Simulation summary

PBE gives a nanosheet of VWSe4 (same cell size and shape as MoWSe4) an average nearest-neighbor distance of 2.524 Å, an out-of-plane distance between the outermost atoms of 3.640 Å and a mean distance d_avg of the 8 nearest atoms from the V site of 2.615 Å. rev-vdW-DF2 gives monoclinic Cd2Si2Sb3I3 (Cm) (same cell size and shape as Cd2Si2As3I3) an average nearest-neighbor distance of 2.807 Å and an average first-shell bond length around the Sb site of 2.808 Å. PBE predicts that tetragonal Cs2BaPbBr6 (P4/mmm) (same cell size and shape as Cs2BaPbI6) has an average nearest-neighbor distance of 3.426 Å and a mean distance d_avg of the 2 nearest atoms from the Br site of 3.296 Å. PBE gives a nanosheet of SnMoSe2Te2 an average nearest-neighbor distance of 2.653 Å, an out-of-plane distance between the outermost atoms of 3.829 Å, a unit-cell edge length a of 3.517 Å, a unit-cell parameter b of 6.971 Å and a mean distance d_avg of the 6 nearest atoms from the Sn site of 2.965 Å. rVV10 gives trigonal GeBi3SbTe7 (P3m1) (-2.25% (0001) biaxial strain, out-of-plane dimension fixed) an average nearest-neighbor distance of 3.077 Å, a distance from germanium to the closest atom in its first coordination shell of 3.020 Å and a distance from Ge to its farthest first-shell neighbor of 3.029 Å. PBEsol gives a nanosheet of HfZrP2F2 an average nearest-neighbor distance of 2.306 Å, an out-of-plane distance between the outermost atoms of 2.877 Å, a unit-cell edge length a of 3.449 Å, a unit-cell parameter b of 6.500 Å and a mean distance d_avg of the 3 nearest atoms from the F site of 2.362 Å. PBE predicts that hexagonal CrN (chromium nitride) (P-6m2) (+2.25% shear, axes [1-100] and [11-20]) has an average nearest-neighbor distance of 2.010 Å, a distance from nitrogen to the closest atom in its first coordination shell of 2.010 Å and a distance from N to its farthest first-shell neighbor of 2.030 Å. PBEsol predicts that Al5Co2MnPtNi (Pm) (on the lattice of Fe5Co2MnPtNi) has an average nearest-neighbor distance of 2.431 Å and an average first-shell bond length around the Al site of 2.593 Å. r2SCAN gives orthorhombic Ba3Al2Sn2 (Immm) (+2.4% (001) biaxial strain, out-of-plane dimension fixed) an average nearest-neighbor distance of 3.123 Å, a distance from aluminum to the closest atom in its first coordination shell of 2.555 Å and a distance from Al to its farthest first-shell neighbor of 2.811 Å. PBE predicts that rhombohedral Ge3Si (R-3m) (+1.5% shear, axes [11-20] and [1-100]) has an average nearest-neighbor distance of 2.431 Å, a distance from germanium to the closest atom in its first coordination shell of 2.439 Å and a distance from Ge to its farthest first-shell neighbor of 2.492 Å. r2SCAN+D3(BJ) predicts that hexagonal NbSTe (P-6m2) (+3.6% shear, axes [1-100] and [0001]) has an average nearest-neighbor distance of 2.636 Å, a distance from niobium to the closest atom in its first coordination shell of 2.498 Å and a distance from Nb to its farthest first-shell neighbor of 2.778 Å. PBEsol predicts that rhombohedral Os4GeSi3 (R3) (+3% (11-20) biaxial strain, out-of-plane dimension fixed) has an average nearest-neighbor distance of 2.406 Å, a distance from osmium to the closest atom in its first coordination shell of 2.388 Å and a distance from Os to its farthest first-shell neighbor of 3.041 Å. PBE gives a nanosheet of Zr2S3Se an average nearest-neighbor distance of 2.586 Å, an out-of-plane distance between the outermost atoms of 3.072 Å, a unit-cell edge length a of 3.706 Å, a unit-cell parameter b of 6.417 Å and a mean distance d_avg of the 6 nearest atoms from the Zr site of 2.604 Å. PBE predicts that orthorhombic MnNi3 (Pmmm) has an average nearest-neighbor distance of 2.489 Å, a unit-cell edge length a of 2.585 Å, a unit-cell parameter b of 3.490 Å, a unit-cell edge length c of 5.086 Å and a mean distance d_avg of the 8 nearest atoms from the Ni site of 2.504 Å. r2SCAN gives tetragonal BaPbTi2O6 (P4/mmm) (same cell size and shape as BaPbSn2O6) an average nearest-neighbor distance of 2.210 Å and a mean distance d_avg of the 6 nearest atoms from the Ti site of 2.052 Å. rev-vdW-DF2 gives rhombohedral Ga2Se2Te (R-3m) (same cell size and shape as Sb2Se2Te) an average nearest-neighbor distance of 2.746 Å and a mean distance d_avg of the 6 nearest atoms from the Ga site of 2.876 Å.